Crystal & Symmetry & System & Method & Result \\
\hline
Ga5Al3Bi8 & Amm2 & - & PBEsol & density of states within about 0.4 eV of the Fermi energy 0.093 states/eV per atom \\
orthorhombic Fe3Ni6PdPt2 & Pmm2 & - & TM & density of states within about 0.4 eV of the Fermi energy 0.818 states/eV per atom; degree of spin polarisation around EF -58.91 %; maximum site-projected spin moment 3.071 Bohr magnetons \\
tetragonal AuPd2Tl & P42/mmc & - & r2SCAN & density of states within about 0.4 eV of the Fermi energy 0.348 states/eV per atom \\
trigonal ordered Hf0.75Ti0.25SSe & P-3m1 & under biaxial strain of +0.5% in the (0001) plane & rev-vdW-DF2 & density of states within about 0.4 eV of the Fermi energy 0.192 states/eV per atom; elastic strain energy 0.406 meV/atom; average in-plane normal stress (+ tensile, − compressive) 0.716 GPa \\